Calculated properties

| Crystal | Symmetry | Functional | Remark | Formation energy referenced to the Fd-3m phases of Ge₃N₄ and Si₃N₄ [meV/atom] |
|---|---|---|---|---|
| orthorhombic Si₂GeN₄ | Imma, orthorhombic | WC | doubtful: it includes the strain energy of another functional's geometry | 62.97 |